* RbNaHg2Br6 (R-3), (11-20)-oriented surface, 10.7 Å slab: DFT (PBEsol) (remark: doubtful: the cells may differ in a second way, such as a distortion that only some of them made, so their differences needn't come from the stated change) electron affinity χ 4.08 eV
* KCdBiCl6 (P312), (11-20)-oriented surface, 3.5 Å slab: DFT (PBEsol) electron affinity χ 4.09 eV
* InAl5As6 (C2), (100)-oriented surface, 18.3 Å slab: HSE06 hybrid DFT electron affinity χ 4.09 eV
* ZrBrCl, sheet: HSE06 hybrid DFT (remark: doubtful) electron affinity χ 2.85 eV